Computed values

Task: estimate the r2SCAN ΔSCF on r2SCAN+rVV10 geometries result for a surface Hf atom (bonded to 5 O, and to As of the adsorbate; 0.9 Å below the adsorbate-free surface's top heavy atom) beside intact adsorbed AsH3 on bare monoclinic HfO2(001) (coverage 0.95 per nm²) (remark: its lab check passed, but had no case like this; the surface is metastable, as it has a lower form; less sure for a transition metal in a compound).
Answer: Hf 4f7/2 relative binding energy (substrate line set to zero) -0.04 eV, initial-state Hf 4f7/2 chemical shift referenced to the substrate signal -0.11 eV and final-state contribution to the Hf 4f7/2 core-level shift relative to the substrate peak 0.07 eV